Calculated properties

[r2SCAN+rVV10] BaCuVSe4 (P4/n): magnetic moment = 0.00 μB per atom
[r²SCAN] Mn2O3 (Immm): density = 4.95 g/cm³, energy above competing phases = 83 meV/atom, cohesive energy = 4.98 eV/atom, states at Fermi level = 0.24 per eV per atom; vs experiment: Mn2O3 (Ia-3): cohesive energy = 2267.9 kJ/mol (298.15 K, atomisation enthalpy at 298 K); Mn2O3 (cubic, Ia-3): density = 5 g/cm³ (298 K)